SnBi2SeS2 [Immm, #71] | SCAN (remark: doubtful: it includes the strain energy of another functional's geometry) | alloy formation enthalpy from the Immm parent compounds SnBi2Se3 and SnBi2S3: 11.33 meV/atom